Computed values

Crystal & System & Method & Remark & Result \\
\hline
near-interface O vacancy with 2 N substituted for 2 O beside it, for amorphous Al2O3 on amorphous In3GaZn2O8 & 0.4 Å into the amorphous In3GaZn2O8 from interface 1 & DFT (r2SCAN) & one site in one model; a metastable level in HSE06; the glass itself may hold the carrier; involves a charge at which two N have bonded as N2 or its anion; includes a wider rearrangement of the stack; an unsure charge correction; the same calculation in HSE06 missed its lab check & transition level above valence band of amorphous In3GaZn2O8 (+5/+4) 0.99 eV \\
C_Al near the a-Al2O3/a-InGa3Zn2O8 interface & 0.6 Å into the amorphous InGa3Zn2O8 from interface 1, at a site bonded to 5 O & hybrid DFT (HSE06) & one site in one model; shallow levels aren't counted & stable charge across the gap of amorphous InGa3Zn2O8 1 e \\
amorphous ternary oxide containing indium and zinc in a mole ratio of 1 to 2 & Zn atom (bonded to 4 O at 1.87 to 2.09 Å), defect-free, quenched sample 6 & HSE06 on r²SCAN geometries & such values missed their lab check; a learned potential made the glass & quadrupole coupling C_Q of ⁶⁷Zn 27.3 MHz \\
an extra Ir atom in hydrogenated amorphous silicon nitride (SiN:H) with 20% H & charge +1, mean over cells & DD-PBE0 on r²SCAN geometries & not checked against measurements; the glass is a bond-switching model; a lower path may be missing & barrier to migrate 10 Å from its lowest site 4.24 eV \\